## VRh3 [Pm-3m], +2.4% uniaxial strain along [001]
LDA results
lowest zone-center optical phonon frequency (negative if imaginary): 120.4 cm⁻¹